protonolysis reaction Ga(CH3)3(g) + PH3(g) → Ga(CH3)2(PH2)(g) + CH4(g)
functional: PBE0-D3(BJ)//ωB97X-D3(BJ)
remark: the same calculation in ωB97M-V missed its lab check on activation energies
activation enthalpy at 298 K (from separated reactants, singlet path): 86.6 kJ/mol

protonolysis reaction SiHCl2OCH3(g) + CH3OH(g) → SiHCl(OCH3)2(g) + HCl(g)
functional: PBE0-D3(BJ)//ωB97X-D3(BJ)
remark: the same calculation in ωB97M-V missed its lab check on activation energies; part of the path wasn't followed, so the barrier may be higher
activation enthalpy at 298 K (from separated reactants, singlet path): 43.5 kJ/mol

gas-phase oxidative addition CuCp + SiH2Cl2 → Cu(SiH2Cl)CpCl
functional: CCSD(T)//ωB97X-D3(BJ)
remark: the same calculation in ωB97M-V missed its lab check on activation energies; its basis overbinds saddles with such heavy atoms, so the barrier is probably too low
activation enthalpy at 298 K (from separated reactants, singlet path): -58.5 kJ/mol

the gas-phase protolysis WOF4 + HBr → WOBrF3 + HF
functional: ωB97M-V//ωB97X-D3(BJ)
remark: this method missed its lab check on activation energies
activation enthalpy at 298 K (from separated reactants, singlet path): 45.8 kJ/mol

formation of PtH(CH2CHCH2)2(OH) from Pt(CH2CHCH2)2 and H2O by gas-phase oxidative addition
functional: PBE0-D3(BJ)//ωB97X-D3(BJ)
remark: the same calculation in ωB97M-V missed its lab check on activation energies; part of the path wasn't followed, so the barrier may be higher
activation enthalpy at 298 K (from separated reactants, singlet path): 192.5 kJ/mol

gas-phase protolysis Rh(EtCp)(CO)2 + CH3SH → Rh(CH3S)(CO)2 + EtCpH, EtCpH: 1-ethylcyclopentadiene
functional: PW6B95-D3(BJ)//ωB97X-D3(BJ)
remark: the same calculation in ωB97M-V missed its lab check on activation energies; the saddle lies below the separated products; part of the path wasn't followed, so the barrier may be higher
activation enthalpy at 298 K (from separated reactants, singlet path): 69.7 kJ/mol

protonolysis reaction SiH(CH3)(OCH3)2(g) + CH3OH(g) → SiH(OCH3)3(g) + CH4(g)
functional: CCSD(T)//ωB97X-D3(BJ)
remark: the same calculation in ωB97M-V missed its lab check on activation energies
activation enthalpy at 298 K (from separated reactants, singlet path): 155.2 kJ/mol

gas-phase protolysis WH2Cp2 + (CH3)2NNH2 → WH(CH3N(CH3)NH)Cp2 + H2
functional: PBE0-D3(BJ)//ωB97X-D3(BJ)
remark: the same calculation in ωB97M-V missed its lab check on activation energies
activation enthalpy at 298 K (from separated reactants, singlet path): 258.8 kJ/mol